DFT results

With LDA on r²SCAN+rVV10 geometries, we obtain for B-for-Al substitution at the (21-30) 180° domain wall of wurtzite-structure AlN (an IDB* broken by a kink at every 2.5 cells, which steps forward by shifting these kinks along, carrying one defect of charge 0 on every 123 Å² of wall) (remark: not checked against measurements) a barrier for the wall to step through the defect (easier direction) of 1.286 eV, a barrier for the wall to step through the defect (harder direction) of 1.286 eV, a highest overall climb for the wall to pass the defect (easier direction) of 1.645 eV, a highest overall climb for the wall to pass the defect (harder direction) of 1.646 eV and a barrier for the same area of wall without the defect of 1.448 eV.